First-principles data

| Formula | Space group | System | Method | Result |
|---|---|---|---|---|
| Co3Ni2Al5 | - | (101) film, about 11 Å thick ({510} on the underlying cubic axes), with Si for the outermost Al | DFT (PBEsol) | workfunction 4.39 eV |
| trigonal Al$_{6}$P$_{2}$As$_{3}$Sb | P3m1, trigonal | neutral point defect P$_{Sb}$, 48 atoms per supercell | HSE06 hybrid DFT | calculated maximum gap around the Fermi energy 1.514 eV; calculated E$_{gap}$ (HOMO-LUMO) 1.514 eV |
| cubic Na$_{2}$LiRhH$_{6}$ (sodium lithium rhodium hydride) | Fm$\bar{3}$m, cubic | point defect Pb$_{Li}$, 1-in-4 replacement | DFT (PBEsol) | a-axis length 7.365 Å; ⟨d$_{NN}$⟩ (dopant site, 6-fold coordination) 2.117 Å; volumetric strain based on volume per atom 7.729 % |
| MgTe | P42/mnm | (100) surface, 15.5 Å film | TASK | electron affinity (EA) 2.30 eV |